We ran rev-vdW-DF2//r²SCAN+rVV10 on the etch step (*N)SiF3 + HCl(g) → *NH + SiClF3(g) (HCl breaking the last Si-N back bond; once the site has reacted with 2 HF) on β-Si3N4(0001) with 6.0 × 10¹⁴ OH/cm² and 6.0 × 10¹⁴ NH/cm² (1.50 nm² cell) (remark: r2SCAN+rVV10 missed its lab check on barriers; the reference surface relaxed to a lower form; the surface is metastable, as it has a lower form) and found that its reaction barrier measured from the adsorbed initial state is 1.00 eV, its energy of the transition state with respect to the infinitely separated reactants is 0.58 eV and its Ea,rev (from adsorbed products) is 1.08 eV.
When a surface Ru atom (bonded to 9 Ru, and to C of the adsorbate; level with the adsorbate-free surface's top heavy atom; one of 6 alike) beside reacted AlMe3 (split into CH3Al (on Ru) and 2 × CH3 (on Ru)) on bare Ru(0001) (coverage 0.99 per nm²) is calculated with r²SCAN+rVV10 (remark: other products may be lower), the shortest Ru–Ru bond length is 2.60 Å, the longest Ru–Ru bond is 2.72 Å and the interatomic distance of the Ru-C bond (substrate to adsorbate) is 2.29 Å.
When the reaction GaCl3(g) + H* → GaCl2* + HCl(g) (exchange with a surface group; the two bonds swap partners) at a surface Ge atom next to Ge on H-covered Si(001)-2×1 (2.36 nm² cell) is calculated with r²SCAN+rVV10, the zero-point vibrational contribution to the activation energy out of the adsorbed precursor state is -0.09 eV, the zero-point vibrational energy (ZPVE) correction to the TS energy, relative to the separated reactants is -0.08 eV, the zero-point energy correction to the adsorption energy before reaction is 0.01 eV and the difference in zero-point energy between the separated products and the separated reactants (products minus reactants) is -0.04 eV.
We ran RPBE//rev-vdW-DF2 on the dissociation of adsorbed CH3CH2OH into adsorbed CH2CH2OH and H on Br-precovered Mo(110) (5.3 Br atoms per nm²) (1.12 nm² cell) (remark: the layer rearranges into a higher form than its reference, and a lower one may exist) and found that its energy barrier for the surface reaction from the adsorbed initial state is 1.46 eV and its reverse barrier referenced to the products adsorbed separately is 0.91 eV.
When CrB-type calcium monosilicide ((111) top surface, current along [1-10], single crystal with fully diffuse surfaces) is calculated with r²SCAN + a Boltzmann size-effect model (remark: not checked against measurements; its bulk resistivity comes from a calculation that missed its lab check), the 295 K resistivity of a square nanowire, 5 nm × 5 nm cross-section is 186 μΩ-cm, the 295 K resistivity of a square nanowire, 10 nm × 10 nm cross-section is 123 μΩ-cm and the 295 K resistivity of a square nanowire, 20 nm × 20 nm cross-section is 90.7 μΩ-cm.
When Chevrel phase CdMo6S8 (r2SCAN structure) is calculated with PBEsol + Boltzmann transport with a constant mean free path (remark: not checked against measurements), the transverse Lorentz-force magnetoresistance Δρ/ρ (mean over three axes, B × MFP = 100 T nm) is 1.5 %, the transverse Lorentz-force magnetoresistance Δρ/ρ (mean over three axes, B × MFP = 1000 T nm) is 36 %, the orbital Δρ/ρ (B ∥ I, three-axis average, Bℓ = 100 T nm) is 1.0 % and the orbital Δρ/ρ (B ∥ I, three-axis average, Bℓ = 1000 T nm) is 23 %.
We ran ωB97X-D3(BJ) on the gas-phase silylation Ni(CH2CHCH2)Cp + SiH2Cl2 → Ni(SiHCl2)Cp + CH3CHCH2 and found that its Δ‡S at 298 K and 1 bar (singlet PES, referenced to separated reactants) is -167.9 J/(mol K) and its zero-point energy of the singlet transition state relative to the separated reactants is 1.1 kJ/mol.
We ran DFT-LDA on rutile TiO2 with 2 Y for Ti and 2 interstitial H in 8 formula units (lowest arrangement found, stress-free, space group Ima2, the ideal rutile cell's axes a ≤ b) (remark: the same calculation in r2SCAN+rVV10 missed its lab check; undoped rutile TiO2 comes out much too soft) and found that its ω_soft (E ∥ a) is 231 cm^-1, its frequency of the soft mode polarized along b is 231 cm^-1, its frequency of the soft mode polarized along c is 141 cm^-1, its soft-mode dielectric strength normalised to the sum over all polar phonons (E ∥ a) is 0.45, its Δε_soft/ε_ion along b is 0.45 and its Δε_soft/ε_ion along c is 0.22.
When one Cu atom on suspended single-layer 1H-TaS2 containing one Ta vacancy (at the transition state for passing through) is calculated with rev-vdW-DF2, the normal distance to the central plane of the 2D layer is 1.20 Å, the QTAIM charge of Cu is 0.43 e, the Hirshfeld moment on Cu is 0.00 μB, the net spin moment is 0 μB, the nearest-neighbor Cu–S distance is 2.19 Å and the nearest-neighbor Cu–Ta distance is 3.03 Å.
When the gas-phase ion-pair formation e⁻ + n-C3F7 → C3F6⁺ + F⁻ + e⁻ (parent molecule: heptafluoropropyl radical) is calculated with PBE0-D3(BJ)//ωB97X-D3(BJ) (remark: not checked against measurements), the thermochemical threshold at 0 K is 9.55 eV.
We ran r2SCAN meta-GGA on tetragonal (P42/nmc) Hf0.5Zr0.5O2 with Al on 6.25% of the cation sites and compensating vacancies on 1.56% of the O sites (clamped to the polar phase's (111) plane at +3% biaxial strain, in its own lowest orientation, one quasi-random Hf15Zr15Al2O63 cell) (remark: the same calculation in r2SCAN+rVV10 missed its lab check; the tetragonal cell is distorted, and is tetragonal only on average) and found that its total energy minus that of the monoclinic film is 16.6 meV per formula unit.
We ran DD-PBE0 on HSE06 geometries on La on Zr's site in HfZrO4 [Pc] (polar orthorhombic phase, Hf and Zr in alternate (001) planes, charge +2, spin 3/2, about C1 symmetry, nucleus: La with 8 O at 2.29 to 2.91 Å, part of the defect, 4.7 Å from the atom with the most spin) (remark: a lower, rearranged state exists; the ground state is unsure; the defect's images may have set the spin's place; the isotropic part lacks core polarization) and found that its A_iso(¹³⁹La) is 43.8 MHz and its anisotropic ¹³⁹La hyperfine coupling constant b (A∥ = a + 2b) is 14.1 MHz.